Compound	Symmetry	System	Method	Result
Mg2ZnIn	P4/mmm	-	DFT (r2SCAN)	Zn 3d PDOS per atom integrated over occupied states 10; occupied Zn 3d band center relative to the Fermi level -7.67 eV; In 5s PDOS per atom integrated over occupied states 1.4; occupied In 5s band center relative to the Fermi level -5.47 eV; In 5p PDOS per atom integrated over occupied states 2.8; occupied In 5p band center relative to the Fermi level -3.12 eV
DyBi$_2$O$_4$Cl	P4/mmm	-	r2SCAN shifted to the HSE06 gap	n$_{⊥c}$ (λ = 589 nm) 2.32; n$_c$(589 nm) 2.25
Sr$_2$MgPd$_4$Si$_3$ (strontium magnesium palladium silicide)	P-4m2	-	DFT (r2SCAN)	Pd 4d PDOS per atom integrated over occupied states 9.4; occupied Pd 4d band center relative to the Fermi level -3.69 eV; Si 3p PDOS per atom integrated over occupied states 3.2; occupied Si 3p band center relative to the Fermi level -2.99 eV
Rb$_3$YNp$_2$Te$_6$ (rubidium yttrium neptunium telluride)	C2/m	-	r2SCAN+rVV10 shifted to the HSE06 gap	theoretical offset of the absorption onset above the band gap 0.21 eV; direct-transition absorption onset at α = 10 × 10⁴ cm⁻¹ 2.22 eV; photovoltaic efficiency limit of a 0.5 μm film from direct optical transitions 20.3 %
CuSeS	P2$_1$3	-	DFT (r2SCAN)	avg. Bader vol. (Cu) 11.6 Å^3; avg. Bader vol. (Se) 21.5 Å^3; avg. Bader vol. (S) 19.8 Å^3
Rb$_5$AmO$_4$ (rubidium americium oxide)	Pmmn	-	r2SCAN+rVV10 shifted to the HSE06 gap	RI at 589 nm (along a) 1.93; n$_b$(589 nm) 1.98; n$_c$(589 nm) 1.95
LiGeBS$_4$	I-4	-	DFT (r2SCAN)	second-order elastic constant C$_{11}$ 79.3 GPa; second-order elastic constant C$_{12}$ 16.0 GPa; second-order elastic constant C$_{13}$ 40.8 GPa; second-order elastic constant C$_{33}$ 69.1 GPa; second-order elastic constant C$_{44}$ 38.9 GPa; second-order elastic constant C$_{66}$ 23.2 GPa
Ca2Mo3O8	P-1	-	hybrid DFT (HSE06)	theoretical band-gap energy 1.67 eV
La$_5$Cu$_4$AuAl$_{15}$ intermetallic	I4mm	-	DFT (r2SCAN)	ε′(633 nm) -2.5; ε″(633 nm) 26
K3Au5In	Imma	-	DFT (r2SCAN)	reflectance (λ = 450 nm) 54 %; reflectance (λ = 550 nm) 53 %; reflectance (λ = 633 nm) 54 %; reflectance (λ = 650 nm) 53 %
Pd3TiSe4	P-43m	-	r2SCAN+rVV10	bulk modulus B$_0$ 33 GPa
zinc manganese oxide	I4$_1$/a	-	r2SCAN+U	magnitude of e²qQ/h at the Mn site 21.7 MHz; highest NQR transition frequency for Mn 5.96 MHz; V$_{zz}$(O) -4.23 ×10²¹ V/m²; (V$_{xx}$ − V$_{yy}$)/V$_{zz}$ at the O site 0.49; magnitude of e²qQ/h at the O site 2.62 MHz; highest NQR transition frequency for O 0.752 MHz
Nb$_3$Rh$_4$Cu intermetallic	Pmma	-	DFT (r2SCAN)	unscreened Drude plasma frequency ħω_p 3.31 eV; minimum unscreened ħω_p over polarizations 3.12 eV; energy of the lowest-lying plasmon 11.41 eV; Q$_{LSP}$ (−ε′/ε″) at 633 nm 0.01; solar absorptance of an opaque sample 36 %; daylight transmittance of a 10 nm film 14 %
MgPd$_6$Ag$_3$ intermetallic	P2$_1$/m	-	DFT (r2SCAN)	g(E$_F$) 0.49 per eV per atom
Pd6PtCu	P4/mmm	-	DFT (r2SCAN)	g(E$_F$) 1.22 per eV per atom
Tl$_2$B$_4$O$_7$	P-1	-	r2SCAN shifted to the HSE06 gap	index of refraction at 589 nm along a principal axis tilted 43° from b 1.85; principal refractive index at 589 nm (axis inclined 39° to c) 1.87; index of refraction at 589 nm along a principal axis tilted 48° from b 1.92
BaCu2CdF8	I422	-	r2SCAN+U	nearest-neighbour Cu–F distance 1.89 Å; nearest-neighbour Cd–F distance 2.35 Å; nearest-neighbour Ba–F distance 2.63 Å
La$_3$Au$_8$Sn$_3$ intermetallic	Immm	-	DFT (r2SCAN)	La 5d PDOS per atom integrated over occupied states 2.1; occupied La 5d band center relative to the Fermi level -2.79 eV; La 4f PDOS per atom integrated over occupied states 0.2; occupied La 4f band center relative to the Fermi level -2.00 eV; Au 5d PDOS per atom integrated over occupied states 9.6; occupied Au 5d band center relative to the Fermi level -4.68 eV
V$_5$RhPd$_4$ intermetallic	P4/mmm	-	DFT (r2SCAN)	plasma frequency 3.73 eV; rms band velocity at the Fermi level 3.13 ×10⁵ m/s; bulk resistivity × electron mean free path 12.1 ×10⁻¹⁶ Ω m²; lowest Drude plasma frequency 3.12 eV; maximum plasma frequency 4.01 eV; figure of merit ρλ along the optimal transport axis 10.3 ×10⁻¹⁶ Ω m²
Bi$_5$CoFe$_4$O$_{15}$ (bismuth cobalt iron oxide)	P1	-	r2SCAN+U	Bi 6s PDOS per atom integrated over occupied states 1.7; band center ε_6s − E$_{VBM}$ of occupied Bi states -8.33 eV; Bi 6p PDOS per atom integrated over occupied states 1.4; band center ε_6p − E$_{VBM}$ of occupied Bi states -3.41 eV; Co 3d PDOS per atom integrated over occupied states 6.9; band center ε_3d − E$_{VBM}$ of occupied Co states -4.08 eV
UNiRuPt intermetallic	Pmmm	recoil-free γ-ray resonance absorption by ruthenium-99	DFT (r2SCAN)	δ(Ru) relative to metallic Ru -0.21 mm/s; signed quadrupole coupling constant (QCC) of Ru -0.78 mm/s; V$_{zz}$(Ru) -10.0 ×10²¹ V/m²; (V$_{xx}$ − V$_{yy}$)/V$_{zz}$ at the Ru site 0.33
Ho11In6Si4	I4/mmm	-	DFT (r2SCAN)	bulk modulus B$_0$ 73 GPa
Cs4Rb3TlI8	R-3m	-	r2SCAN+rVV10	V$_{zz}$(Rb) 0.90 ×10²¹ V/m²; (V$_{xx}$ − V$_{yy}$)/V$_{zz}$ at the Rb site 0.38; magnitude of e²qQ/h at the Rb site 2.91 MHz; highest NQR transition frequency for Rb 1.49 MHz; V$_{zz}$(Tl) 1.07 ×10²¹ V/m²; (V$_{xx}$ − V$_{yy}$)/V$_{zz}$ at the Tl site 0.00
Ir$_2$ZrSn intermetallic	P6$_3$/mmc	-	DFT (r2SCAN)	plasma frequency 4.35 eV; rms band velocity at the Fermi level 4.55 ×10⁵ m/s; bulk resistivity × electron mean free path 13.3 ×10⁻¹⁶ Ω m²; lowest Drude plasma frequency 3.43 eV; maximum plasma frequency 4.75 eV; figure of merit ρλ along the optimal transport axis 11.7 ×10⁻¹⁶ Ω m²
BaNiRhZn intermetallic	R3m	-	DFT (r2SCAN)	(V$_{xx}$ − V$_{yy}$)/V$_{zz}$ at the Rh site 0.00; V$_{zz}$(Zn) 9.97 ×10²¹ V/m²; (V$_{xx}$ − V$_{yy}$)/V$_{zz}$ at the Zn site 0.00; magnitude of e²qQ/h at the Zn site 29.4 MHz; highest NQR transition frequency for Zn 8.83 MHz
Zr4CNS2	P-3m1	-	DFT (r2SCAN)	Zr 4d projected DOS at the Fermi level (states/eV per Zr atom) 0.63; C 2p projected DOS at the Fermi level (states/eV per C atom) 0.058; N 2p projected DOS at the Fermi level (states/eV per N atom) 0.067; S 3p projected DOS at the Fermi level (states/eV per S atom) 0.073
Sr2PuBr6	C2/m	-	r2SCAN+rVV10	absolute value of the spin moment μ$_S$ at the Pu site (SOC included) 5.34 μ_B; total spin magnetic moment with spin-orbit coupling 5.87 μB per formula unit
La2RuIn3	P63/mmc	-	DFT (r2SCAN)	reflectance (λ = 450 nm) 55 %; reflectance (λ = 550 nm) 57 %; reflectance (λ = 633 nm) 54 %; reflectance (λ = 650 nm) 53 %
NiMn$_2$O$_6$ (nickel manganese oxide)	P-31m	-	r2SCAN+U	maximum ρλ over the transport axes 56.1 ×10⁻¹⁶ Ω m²; transport spin polarization 100 %
NaYMgWO6	P21	-	r2SCAN with spin–orbit coupling	valence-band spin splitting Δ$_v$ 17 meV; valence-band spin-splitting coefficient α 0.10 eV Å; conduction-band spin splitting 27 meV; k-linear conduction-band spin-splitting coefficient 0.17 eV Å
AcCuSn	P63/mmc	-	DFT (r2SCAN)	cell volume per atom 27.4 Å³ per atom
CaCu$_2$GaF$_8$ (calcium copper gallium fluoride)	C2/m	-	DFT (r2SCAN)	magnetic moment 0.08 μB per atom